Simulation summary

Crystal  Space group  Method  net magnetization [μB/atom]
ZrPt  Cmcm, orthorhombic  DFT (LDA)  0.00